* MnCu$_{4}$Au [F$\bar{4}$3m]: r2SCAN+SOC magnetocrystalline anisotropy energy per unit volume -0.20 MJ/m³, magnetocrystalline anisotropy (MCA) -0.097 meV per magnetic atom
* Ca3Pd7Au2 [R-3m]: r²SCAN electric field gradient V$_{zz}$ at Au -23.1 ×10²¹ V/m², asymmetry parameter of the electric field gradient at Au 0.00, magnitude of e²qQ/h at the Au site 306 MHz, highest zero-field quadrupole resonance frequency of the Au nuclei 153 MHz